First-principles data

## ZrWMo2 (space group Fm-3m)
DFT-PBEsol results
elastic constant C44: 63.88 GPa
Drude ħω_p (rms average over x, y and z): 7.888 eV
ρ0λ averaged over transport directions: 6.387 10⁻¹⁶ Ω m²
νH: 0.342
longitudinal wave speed cL in a polycrystal: 5.383 km s⁻¹
polycrystalline shear wave velocity: 2.639 km s⁻¹

## HfZnAl2 (space group I4/mmm)
SevenNet-l3i5 (machine-learned potential) results
elastic constant C44: 40.06 GPa
νH: 0.348

## Cs2Mg2PBi (space group P4mm)
PET-MAD-S 1.6 (machine-learned potential) results
elastic constant C44: 12.68 GPa
νH: 0.180
longitudinal wave speed cL in a polycrystal: 2.910 km s⁻¹
polycrystalline shear wave velocity: 1.818 km s⁻¹
Debye characteristic temperature from elastic data: 185.5 K

## Mg4PbSiO8 (space group P3m1)
PET-OMAD-S+D3(BJ) (machine-learned potential) results
remark: doubtful: the cell is unstable against strain in DFT
elastic constant C44: 44.79 GPa
νH: 0.325
longitudinal wave speed cL in a polycrystal: 5.886 km s⁻¹
polycrystalline shear wave velocity: 2.996 km s⁻¹
Debye characteristic temperature from elastic data: 445.9 K